DFT results

[TM] MgPdSi2Sr (No. 119), neutral Pd vacancy (V(Pd)), 25-atom cell, chemical potentials of the pure elements (remark: doubtful: it includes the strain energy of another functional's geometry): formation energy E_f = 2.21 eV
[r2SCAN meta-GGA] CsP2S7V (No. 5), neutral S vacancy (Vac(S)) (site 2 of 4), 33-atom cell, chemical potentials of the pure elements: formation energy E_f = 1.27 eV
[GGA-PBEsol] Fe2Co3Ge (P-3m1), neutral Co-on-Fe antisite, 36-atom cell, from the pure elements (remark: doubtful): formation energy E_f = 0.24 eV
[r2SCAN meta-GGA] CrNiP (No. 189), neutral Ni-on-Cr antisite defect (Ni(Cr)), 27-atom cell, chemical potentials of the pure elements (remark: doubtful): formation energy E_f = 0.43 eV
[GGA-PBEsol] Bi5PtSr8 (No. 82), neutral N in an interstitial position (N(i)), 28-atom cell, chemical potentials of the pure elements: formation energy E_f = -0.15 eV
[HSE06 hybrid DFT] ordered In0.75Al0.25P0.75As0.25 (No. 8), neutral In-on-Al antisite defect (In(Al)) (next to 3 As and 1 P), 32-atom cell, chemical potentials of the pure elements (remark: doubtful: it includes the strain energy of another functional's geometry): formation energy E_f = 0.71 eV
[PET-MAD-S 1.6 (machine-learned potential)] Ge6Ir7Y4 (No. 229), neutral Ir vacancy (V(Ir)) (4-fold site), 34-atom cell, chemical potentials of the pure elements: formation energy E_f = 1.72 eV
[GGA-PBEsol] Na2AgP (Cmcm), neutral H interstitial, 32-atom cell, from the pure elements: formation energy E_f = 0.66 eV
[HSE06 hybrid DFT] CuIrZn6 (No. 25), neutral Zn vacancy (V(Zn)) (site 2 of 4), 32-atom cell, chemical potentials of the pure elements (remark: doubtful: it includes the strain energy of another functional's geometry): formation energy E_f = 0.73 eV
[r²SCAN+D3(BJ)-ATM+SOC] Sc3IrGa3 (C2/m), neutral Sc vacancy (9-fold site), 42-atom cell, from the pure elements (remark: doubtful: it includes the strain energy of another functional's geometry): formation energy E_f = 3.57 eV
[r2SCAN meta-GGA] Ca3SrZn (No. 8), neutral Zn-on-Sr antisite defect (Zn(Sr)) (12-fold site), 30-atom cell, chemical potentials of the pure elements: formation energy E_f = 0.67 eV
[MS-PBEl] Cs2PtSSe (Imm2), neutral Pt vacancy, 35-atom cell, from the pure elements (remark: doubtful: it includes the strain energy of another functional's geometry): formation energy E_f = 2.25 eV
[GGA-PBEsol] InN6Sc4Y (No. 164), neutral N vacancy (V(N)) (next to 6 Sc), 36-atom cell, chemical potentials of the pure elements: formation energy E_f = 3.24 eV
[PET-OMat-S+D3(BJ) (machine-learned potential)] GaGeSe (No. 166), neutral Ga vacancy (V(Ga)), 24-atom cell, chemical potentials of the pure elements: formation energy E_f = 2.31 eV
[r²SCAN+SOC] Pd7Pt2 (No. 189), neutral Pd-on-Pt antisite defect (Pd(Pt)), in the palladium-rich limit, using a cell of 27 atoms (remark: doubtful: it includes the strain energy of another functional's geometry): formation energy E_f = 0.25 eV
[r2SCAN meta-GGA] Al2GaN6Sc3 (No. 6), neutral N vacancy (V(N)) (site 6 of 6), 24-atom cell, chemical potentials of the pure elements: formation energy E_f = 3.91 eV